Computed values

When a pair made of a silicon vacancy and interstitial hydrogen in 4H-silicon carbide [P63mc] (polytype 4H, total charge Q = -3, local symmetry Cs) is calculated with r2SCAN (remark: further local modes may be missing), the H-C bond distance at the defect site is 1.103 Å and the net spin magnetic moment is 0 Bohr magnetons.